Calculated properties

When an O atom (bonded to 2 In and 2 Zn; 3.37 Å from the defect) at interstitial H (charge +1; as a hydroxyl; nearest metals Zn at 2.5 Å, Zn at 2.6 Å, Zn at 2.6 Å, In at 2.7 Å and In at 3.2 Å) in amorphous InGaZnO4 of low density (5.24 g/cm³) is calculated with r²SCAN (remark: not checked against measurements; a learned potential made the glass; includes a lasting rearrangement of the glass; without the cell's charged background, about 0.2 eV higher per unit of positive charge; with the core hole its sign may differ), the initial-state O 1s core-level shift (CLS) from the mean O binding energy in the defect-free film is 0.26 eV and the initial-state O 1s core-level shift (CLS) from the same atom's binding energy in the pristine structure is -0.08 eV.